Computed values

According to PBEsol on HSE06 geometries, Na substituting for In in InP (charge -1, spin 1/2, about C3v symmetry, nucleus: Na with 4 P at 2.66 to 2.79 Å, part of the defect, 2.79 Å from the atom with the most spin) has a sodium-23 electric quadrupole coupling constant eQV_zz/h of 1.58 MHz and a Voronoi spin population of the atom of 0.041 electrons.